Simulation summary

Task: estimate the ωB97M-V/C-PCM//B3LYP-D4 result for titanium–oxygen bond rupture by H$_{2}$O$_{2}$ in water, with the oxygen–oxygen bond preserved, for the Ti(OSiH$_{3}$)$_{2}$(OH)–OSiH$_{3}$ cluster representing titanium silicate (microsolvated by 3 extra waters, 1 mol/L etchant, metal binds the entering ligand first) (remark: this method missed its lab check; the metal has fewer neighbors than in many solids, so may react far more easily than its film; the metal may hold too few waters; ωB97M-V's barriers on metals are below measured ones; forms with a further bridge, which can be much lower, were left out).
Answer: ΔG‡ at 25 °C (maximum rise in G from the reactants or any prior minimum) 47.6 kJ/mol and base-10 logarithm of the per-bond Eyring rate in s⁻¹ at 25 °C and an etchant concentration of 1 mol L⁻¹ 4.5

Q: What does r2SCAN on r2SCAN+rVV10 geometries give for a surface Si atom (bonded to H and 3 Si, and to Co of the adsorbate; 0.1 Å below the adsorbate-free surface's top heavy atom) beside the adsorbed product of the step Si-H* + CoCp(CO)2 → Si-Co(CO)2* + CpH on Si(100)-(2×1), with one H on each dimer atom (coverage 0.85 per nm²) (remark: the product may have lower forms)?
A: The Bader charge on Si in the ground state is 0.48 e and the net Bader charge of the core-ionized silicon atom, core-hole charge included is -0.89 e.

Task: estimate the r2SCAN+rVV10 result for one Br atom on free-standing monolayer 1H-WS$_{2}$ lacking two S atoms, one from each face and as near each other as possible (activated complex for permeation) (remark: bonds of the sheet break open; new bonds form within the sheet; an electronic state is unsure; within the noise).
Answer: 3rd-highest guest vibrational wavenumber in the frozen-sheet harmonic approximation, imaginary as negative -22 cm⁻¹

Q: What does DFT (r2SCAN) give for a Hf atom (bonded to 6 O at 1.98 to 2.69 Å and 1 F at 2.13 Å; bonded to the added F; 3.0 Å into the monoclinic HfO2(010) from the electrode's outer plane) at interstitial F (1.9 Å into the monoclinic HfO2(010) from the electrode's outer plane) in a stack of monoclinic-phase HfO$_{2}$(010) between two Pt(111) electrodes (remark: one small model of the interface)?
A: The Bader charge on Hf in the ground state is 2.70 e and the on-site electron population difference, core-hole state minus ground state, in bands within ~1 eV of E$_{F}$ is 0.09.

Task: estimate the r2SCAN+rVV10 result for polar orthorhombic (Pca21) ZrO2 with Mg on 3.12% of the cation sites, compensating vacancies on 1.56% of the O sites and uncompensated vacancies on 1.56% of the O sites (stress-free, one quasi-random Zr31MgO62 cell, single domain, axis 1 the long one and 3 along the polarization as counted from fluorite) (remark: not checked against measurements).
Answer: e33 piezoelectric coefficient -1.65 C m⁻², e31 piezoelectric coefficient -1.33 C m⁻², e32 piezoelectric coefficient -1.72 C m⁻², e15 piezoelectric coefficient -0.20 C m⁻² and e24 piezoelectric coefficient 0.75 C m⁻²

Task: estimate the hybrid DFT (HSE06) result for a Mn substitutional on Al (MnAl) in AlAs (charge-state-specific ground-state geometry) (remark: not checked against measurements).
Answer: formation enthalpy change ΔH$_{f}$ of the defect (q = -1, E$_{F}$ = E$_{VBM}$) at -1.5% hydrostatic volumetric strain 40 meV, formation enthalpy change ΔH$_{f}$ of the defect (q = -1, E$_{F}$ = E$_{VBM}$) at +1.5% hydrostatic volumetric strain -42 meV, formation energy relative to the unstrained crystal at -2% biaxial strain in the (001) plane, most stable orientation, defect charge -1, Fermi energy at the valence band edge -27 meV, formation energy relative to the unstrained crystal at +2% biaxial strain in the (001) plane, most stable orientation, defect charge -1, Fermi energy at the valence band edge -194 meV, formation enthalpy change of the defect in charge state -1 with uniaxial loading along [110] to -1% strain, preferred orientation, Fermi energy at the valence-band edge -49 meV and formation enthalpy change of the defect in charge state -1 with uniaxial loading along [110] to +1% strain, preferred orientation, Fermi energy at the valence-band edge -47 meV

Task: estimate the r2SCAN+rVV10 result for the reaction Zr(PEt3)2* + 4 F* → Zr vacancy + ZrF4(PEt3)2(g) at a top Zr atom (originally bonded to 6 F; already out on the surface, 6.4 Å from its lattice site) on fluorinated monoclinic ZrO2(-111), with 18.0 F per nm² (in a rebuilt form of the surface, 1.33 nm² cell) (remark: not checked against measurements; crowded by its periodic images; the surface has many rebuilt forms, and lower ones may exist; the surface is metastable, as it has a lower form).
Answer: energy required for desorption of the etch product 4.24 eV

Q: What does harmonic transition-state theory on RPBE//rev-vdW-DF2 give for the reaction Ir(CH2CHCHCH2)(Cp)* + O* → Ir(CH2CHCHCH2)* + cyclo[CH(O)CHCHCHCH]* on Ir(211) precovered with 7.7 O per nm² (simulation cell of 1.82 nm² in the surface plane) (remark: the path's real top is probably higher; only an estimate, as no saddle converged; may be too fast, as any rise to the separated fragments isn't counted)?
A: The log10 k$_{fwd}$ (s⁻¹ per site, unit coverages) at 200 °C is -12.2, the log10 k$_{fwd}$ (s⁻¹ per site, unit coverages) at 300 °C is -7.6 and the log10 k$_{fwd}$ (s⁻¹ per site, unit coverages) at 400 °C is -4.4.

Q: What does r2SCAN+rVV10 give for the band of the antisymmetric Hf-O stretch of OH bonded to two Hf (3 modes per cell) at the reacting site before the step O-H* + (O)2HfCl2* → (O)3HfCl* + HCl (earlier: HfCl4 binds at O-H and loses Cl as HCl, then the grafted group loses Cl as HCl to another O-H; one surface proton had also moved) on hydroxylated m-HfO$_{2}$(001) surface at a bridging OH coverage of 7.6 nm⁻² (lateral cell size 1.1 nm²) (remark: such values missed their lab check in r2SCAN+rVV10; less sure, as it couples to atoms that were held)?
A: The mean harmonic wavenumber weighted by IR intensity is 540 cm⁻¹ and the vibrational wavenumber in the harmonic approximation with hydrogen exchanged for deuterium is 500 cm⁻¹.

Task: estimate the BEEF-vdW on rev-vdW-DF2 geometries result for an ordered monolayer of the silanetriol C11H27NO3Si (O-H* + R-Si(OH)3 → O-Si(OH)2R* + H2O, R = 11-aminoundecyl) on β-Si$_{3}$N$_{4}$(0001) with surface densities of 6.0 nm⁻² for OH and 6.0 nm⁻² for NH (grafting density 4 molecules/nm², 2 per simulation cell) (remark: this kind of calculation missed its lab check; such changes were mostly too negative; the silanes aren't cross-linked).
Answer: change in work function after coating, taken as the vacuum-level step with band bending neglected -1.20 eV

Task: estimate the PBEsol on r2SCAN geometries result for an added Sb atom in a-Ni$_{60}$Nb$_{40}$ (starting positions at the largest voids, after relaxation, mean over sites) (remark: not checked against measurements; a learned potential made the glass).
Answer: dissolution energy relative to bulk Sb 0.38 eV and solution energy at the transition state of the lowest-barrier hop (bulk Sb reference) 2.07 eV

Q: What does r2SCAN+rVV10 give for the reaction Si-O + H2 → Si-H + H-O of one molecule with one Si-O bond in a-SiOₓ (x = 1.5, Si$_{44}$O$_{66}$ model) (at one 1.65 Å bond picked for a low product, with the attacked Si bonded to 2 O and 2 Si, and the leaving O to 2 Si at an angle of 153° to the bond) (remark: barely checked against measurements; the glass is a bond-switching model; probably about 0.2 eV too low, to judge by coupled cluster on molecules)?
A: The TS energy (relative to the isolated molecule and bare glass) is 2.03 eV and the barrier to reaction from the molecule's energetically most favourable state beside the bond is 1.99 eV.

Q: What does harmonic transition-state theory on RPBE//rev-vdW-DF2 give for the reaction SiH3CH3* → CH3* + SiH3* on Si-terminated TaSi2(10-12) precovered with 7.9 CH3 per nm² (simulation cell of 1.53 nm² in the surface plane) (remark: the layer has a lower arrangement that the search missed; the barrier may be too high, as the path starts above the reactants' lowest state; the surface itself rearranges; counts from the reactant's rearranged layer; the top may be too high, as its layer is in a higher form than the reactant's; further bonds break past the saddle)?
A: The log10 of the probability of reaction per impinging gas molecule at 300 °C, provided the layer does not block it is -33.4.

Q: What does DFT (PBEsol) give for the band of the symmetric O-H stretch of hydrogen-bonded OH2 bonded to La (one mode per cell) at the reacting site before the step La-O-H* + HfCl4 → La-O-HfCl3* + HCl (earlier: LaCp3 binds at O-H and loses Cp as CpH, then H2O replaces the grafted group's Cp with OH, releasing CpH (twice)) on α-cristobalite SiO2(101) with 4.9 single silanols per nm² (1.6 nm² cell) (remark: such values missed their lab check in r2SCAN+rVV10; other bonds also changed, which the equation doesn't show)?
A: The wave number (harmonic) is 3419 cm⁻¹.

Q: What does HSE06 ΔSCF on r2SCAN+rVV10 geometries give for an N atom (bonded to 2 C and W, and to Mg of the surface; one of 2 alike) of intact adsorbed W(NtBu)2(NMe2)2 on bare MgO(100) (coverage 0.57 per nm²) (remark: not checked against measurements)?
A: The N 1s core-level shift relative to N bonded to 2 C and W in gas-phase W(NtBu)2(NMe2)2 is -0.95 eV.

Q: What does HSE06 on r2SCAN+rVV10 geometries give for Mg/Ta co-doped tetragonal ZrO$_{2}$ (P42/nmc) with 3.12% Mg and 6.25% Ta on the cation sites (zero stress, one Zr$_{29}$Ta$_{2}$MgO$_{64}$ special quasirandom structure (SQS)) (remark: not checked against measurements)?
A: The energy of the highest filled state with respect to the polar Pca2_1 phase's, with the anions as the alignment reference is -0.18 eV and the ΔE$_{CBM}$ vs polar Pca21 phase (anion alignment) is 0.14 eV.

Q: What does r2SCAN+rVV10 give for the short-circuited Pt/BaTiO$_{3}$/Pt heterostructure (tetragonal P4mm film, all layers (001)-oriented) (17 cation monolayers, TiO$_{2}$ terminal planes, fcc Pt electrodes at the film's in-plane lattice, atomically sharp monodomain model, top-interface terminating cations all swapped for Nb, P↑ (toward the top interface)) (remark: not checked against measurements)?
A: The film-center-to-bulk ratio of out-of-plane polarization is 106 %.

Q: What does rev-vdW-DF2//r2SCAN+rVV10 give for the reaction Al(CH3)3(g) → Al(CH3)2* + CH3* (dissociative adsorption; Al(CH3)2 goes to the N atom and CH3 to the Al atom) at two top atoms that face each other across a trough (bare Al and bare N) on clean (10$\bar{1}$0) surface of AlN (1.23 nm² slab cell) (remark: r2SCAN+rVV10 missed its lab check on barriers; the saddle may be that of another motion)?
A: The transition-state energy relative to the adsorbed state is 0.40 eV, the ΔE‡ measured from the infinitely separated reactants is -2.31 eV and the reverse barrier is 0.72 eV.

Q: What does r2SCAN+rVV10 give for a parallel bilayer of CdI2-type CaBr2 with its upper layer shifted 5/6 of the cell's long diagonal from AbC CaB stacking (stacking written bottom to top (capitals = anions), AbC AbC at 1/3) (remark: not checked against measurements)?
A: The E − E(AbC AbC) is 40.61 meV per unit cell and the vdW gap d$_{vdW}$ (atomic plane to atomic plane) is 3.618 Å.

Task: estimate the r2SCAN+rVV10 result for a Cl atom (bonded to 3 Ta of the surface) of the adsorbed product of the step AlCl3 → AlCl2* + Cl* on pristine Ta(110) (adsorbed at a surface density of 0.81 × 10¹⁴ per cm²) (remark: the product may have lower forms).
Answer: min. Cl-Ta bond length (to surface) 2.54 Å, length of the longest bond from chlorine to surface tantalum 2.67 Å and vertical distance above the highest heavy atom of the adsorbate-free surface 1.8 Å

Q: What does a mean-field microkinetic model on rev-vdW-DF2 (worse than guessing on published processes) give for thermal-mode ALD of Al₃Ti, step 1 Ti(CH₃)Cl₃, step 2 AlCl₃, step 3 H₂, on the Al-terminated Al₃Ti(110) growth surface (doses: 10 Pa for 2 s then 100 Pa for 10 s then 100 Pa for 10 s, with 5 s purges) (remark: this model missed its lab check; growth from the precursor alone may be false; the model has no sink for the precursor's carbon, so any that stays limits growth; saturation is unsure, as dense layers rebuild the surface; no growth of Al3Ti, with solid TiC favoured; that may be false, as this functional puts deposition too far uphill)?
A: The net growth per cycle (GPC) of Al at 100 °C is -0.0096 atoms/nm², the net growth per cycle (GPC) of Al at 200 °C is 0.035 atoms/nm², the net growth per cycle (GPC) of Ti at 200 °C is 0.032 atoms/nm², the net growth per cycle (GPC) of Al at 300 °C is -0.10 atoms/nm² and the net growth per cycle (GPC) of Ti at 300 °C is -0.034 atoms/nm².

Task: estimate the hybrid DFT (HSE06) result for the Mn–Ge complex (MnGa–GeGa) in GaN (charge 0, spin 5/2, about C1 symmetry, nucleus: Ge with 4 N at 1.83 to 1.89 Å, part of the defect, 3.21 Å from the atom with the most spin) (remark: the isotropic part lacks core polarization).
Answer: smallest-magnitude principal value of the ⁷³Ge hyperfine tensor -1.62 MHz, ⁷³Ge principal hyperfine coupling constant of intermediate magnitude -1.73 MHz and principal component of A(⁷³Ge) with the largest absolute value -1.91 MHz

Task: estimate the hybrid DFT (HSE06) result for Si on Ga's site with added H near the interface of pseudomorphic Al0.25Ga0.75N on GaN(0001) (4.2 Å into the Al0.25Ga0.75N from interface 1, the Ga face, (0001), of GaN against Al0.25Ga0.75N) (remark: one site in one model; the passivant doesn't stay bonded at the defect; its depth differs with its charge; not checked against measurements).
Answer: E$_{b}$ vs. free H atom (E$_{F}$ = E$_{V}$ of GaN, positive when bound) 2.83 eV and energy gain on capture of a neutral H atom from vacuum (Fermi level at the centre of the GaN gap, positive if exothermic) 1.22 eV

Task: estimate the DFT (PBEsol) result for hafnium atoms randomly occupying molybdenum lattice sites in Mo [Im$\bar{3}$m, #229] (defect-to-lattice-site ratio 3.0:100).
Answer: typical Hf–Hf nearest-neighbor distance 5.33 Å, typical nearest-neighbor distance from Hf to Mo 2.74 Å and typical Mo–Mo nearest-neighbor distance 2.69 Å

Q: What does hybrid DFT (HSE06) give for an O vacancy near the interface of orthorhombic Hf0.5Zr0.5O2(100) on amorphous Al2O3 (2.1 Å into the orthorhombic Hf0.5Zr0.5O2 from interface 1, at a site bonded to 2 Hf + 1 Zr) (remark: one site in one model; shallow levels aren't counted)?
A: The preferred charge state with E$_{F}$ at the top of the valence band of orthorhombic Hf$_{0.5}$Zr$_{0.5}$O$_{2}$ is 2 e and the thermodynamically stable charge state at E$_{F}$ = E$_{CBM}$ of orthorhombic Hf$_{0.5}$Zr$_{0.5}$O$_{2}$ is -2 e.

Task: estimate the optB86b-vdW on r2SCAN geometries result for Sc impurity in MoN [Pnma, #62] (chemical-potential range limited by precipitation of the pure elements or by vacancies forming spontaneously, without other compounds as competing phases) (remark: the same calculation in r2SCAN missed its lab check; the perfect host can distort, which makes this less sure; this route is in doubt).
Answer: Q (V_Mo mechanism, equilibrium, Mo-rich, from the most stable site) 3.80 eV and equilibrium activation energy for diffusion by the Mo vacancy mechanism, relative to its most stable site (N-rich limit) 2.73 eV

Task: estimate the transition-state theory with Eckart tunneling on PBE0-D3(BJ)//ωB97X-D3(BJ) result for the oxidative addition Ru(CH$_{2}$CHCHCH$_{2}$)(CO)$_{2}$(g) + CH$_{3}$CH$_{2}$I(g) → Ru(CH$_{2}$CHCHCH$_{2}$)(C$_{2}$H$_{5}$)I(CO)$_{2}$(g) (remark: the same calculation in ωB97M-V missed its lab check on rates; may be far slower at low pressure; backside and radical paths weren't searched).
Answer: base-10 logarithm of the limiting high-pressure rate constant k$_{∞}$ in cm³ molecule⁻¹ s⁻¹ at 100 °C -23.5, base-10 logarithm of the limiting high-pressure rate constant k$_{∞}$ in cm³ molecule⁻¹ s⁻¹ at 200 °C -21.9, base-10 logarithm of the limiting high-pressure rate constant k$_{∞}$ in cm³ molecule⁻¹ s⁻¹ at 300 °C -20.8 and base-10 logarithm of the limiting high-pressure rate constant k$_{∞}$ in cm³ molecule⁻¹ s⁻¹ at 400 °C -20.1

Task: estimate the G0W0@r2SCAN + r2SCAN relaxation energies result for a Pb substitutional on Si (PbSi) in ZrSiO$_{4}$ [I4$_{1}$/amd, #141] (remark: spin-orbit coupling matters here, and is left out; a charge may not be stable; the host's gap may be too narrow; not converged with the cell's size; not checked against measurements).
Answer: (0/−) defect level above the top of the valence band 4.25 eV and (−/2−) defect level above the top of the valence band 4.21 eV

Q: What does HISS + transition-state theory with r2SCAN prefactors give for H interstitial in amorphous In-Hf-Zn-O (In:Hf:Zn = 3:1:2) (145-atom model no. 3) (remark: a learned potential made the glass; the activation energy is too high, to judge by measurements on In-Ga-Zn oxides)?
A: The base-10 logarithm of the defect diffusivity in cm²/s at 100 °C in the +1 charge state is -19.2, the base-10 logarithm of the defect diffusivity in cm²/s at 200 °C in the +1 charge state is -15.4, the base-10 logarithm of the defect diffusivity in cm²/s at 300 °C in the +1 charge state is -12.9 and the base-10 logarithm of the defect diffusivity in cm²/s at 400 °C in the +1 charge state is -11.2.

Task: estimate the rev-vdW-DF2//r2SCAN+rVV10 result for the reaction OH* + AcOH → OAc* + H2O (surface group's replacement) on hydroxylated β-Ga2O3(010), with 5.8 terminal OH and 5.8 bridging OH per nm² (1.37 nm² cell) (remark: not checked against measurements).
Answer: pre-reaction adsorption energy, negative when bound -1.13 eV, E$_{rxn}$ (separated products vs. separated reactants) -0.53 eV, pre-desorption reaction energy, from separated reactants to adsorbed products -1.13 eV and E$_{des}$ of the gaseous product 0.60 eV

Q: What does r2SCAN+rVV10//rev-vdW-DF2 give for the reaction Ru(acac)3(g) + 11/6 Al(CH3)3(g) → Ru(s) + 11/6 Al(acac)(CH3)2(g) + 2/3 CH3CHO(g) + 11/4 C2H4(g) + 5/6 CO2(g) (acac: acetylacetonate) (remark: this method missed its lab check, putting depositions too far uphill)?
A: The reaction energy (electronic) is -2.02 eV, the reaction free energy ΔG(T = 200 °C, p$_{i}$ = 1 bar for each gas) is -4.42 eV, the reaction free energy ΔG(T = 300 °C, p$_{i}$ = 1 bar for each gas) is -4.88 eV and the reaction free energy ΔG(T = 400 °C, p$_{i}$ = 1 bar for each gas) is -5.34 eV.

Q: What does DFT (r2SCAN) give for an O atom (bonded to 1 In and 2 Ga; 3.37 Å from the defect) at interstitial H (charge +1; as a hydroxyl; nearest metals Ga at 2.6 Å, Ga at 2.6 Å, In at 2.7 Å, Zn at 2.8 Å and Ga at 2.8 Å) in amorphous In-Ga-Zn-O (In:Ga:Zn = 2:3:1) (remark: such values missed their lab check; a learned potential made the glass; includes a lasting rearrangement of the glass)?
A: The ¹⁷O quadrupolar coupling constant C_Q is 5.14 MHz and the η$_{Q}$ is 0.43.